DFT results

gaseous NbFCl⁻, triplet, anion of: chlorofluoroniobium by ωB97M-V//ωB97X-D3(BJ) (remark: a ground state's spin is unsure) -> quintet–triplet electronic energy gap (E_Q − E_T) 0.34 eV
gaseous GaMe(iBu), name: isobutyl(methyl)gallium by ωB97M-V//ωB97X-D3(BJ) (remark: not checked against measurements) -> first vertical ionization energy 6.72 eV, adiabatic ionization potential 5.62 eV, vertical electron affinity (VEA) 0.56 eV, electron affinity (adiabatic) 1.07 eV, VDE of the anion 1.36 eV
4H-carborundum, interstitial Ir, total magnetic moment 0 μB for q = +3 and 1 μB for q = +2 by DD-r2SCAN (remark: one charge is never the lowest (negative U); such values missed their lab check) -> relaxation energy in charge state +3, from the equilibrium geometry of charge state +2 0.55 eV, Huang–Rhys factor on the q = +3 potential energy surface, starting from the q = +2 structure 9.9, effective harmonic phonon energy of the q = +3 potential energy curve in the +3/+2 configuration coordinate diagram 50 meV, relaxation energy in charge state +2, from the equilibrium geometry of charge state +3 0.40 eV, Huang–Rhys factor on the q = +2 potential energy surface, starting from the q = +3 structure 8.3, effective harmonic phonon energy of the q = +2 potential energy curve in the +3/+2 configuration coordinate diagram 41 meV
dissociative ionization of gaseous ZrCl3(O2CH) by electron impact to give ZrCl3, rearranged O2CH⁺ and 2 outgoing electrons by ωB97M-V//ωB97X-D3(BJ) (remark: not checked against measurements) -> reaction threshold energy from thermochemistry at 0 K 12.73 eV